{"compound": "tetragonal Ca3 Cu4 Mg1 N4", "space_group": "P-4m2", "method": "HSE06 hybrid DFT", "calculated minimum direct band gap [eV]": 1.45}